compound  system  theory  remark  calculated mean energy of the second-lowest minority-spin Ge p level in the gap (above the valence band edge) [eV]  calculated bottom of the second-lowest minority-spin Ge p level in the gap (above the valence band edge) [eV]  calculated top of the second-lowest minority-spin Ge p level in the gap (above the valence band edge) [eV]  filling of the second-lowest minority-spin Ge p level in the gap [%]  share on Ge of the second-lowest minority-spin Ge p level in the gap [%]
Ge_N-doped cubic BN (F-43m) at 1.56% N-site occupancy (1.3×10^21 cm^-3)  neutral dopants in a periodic supercell, lattice constants fixed at the undoped r2SCAN values, 3m site symmetry, without SOC  LAK on r2SCAN geometries  not checked against measurements; another form is close in energy, and other methods may prefer it  3.02  2.88  3.25  0.0  36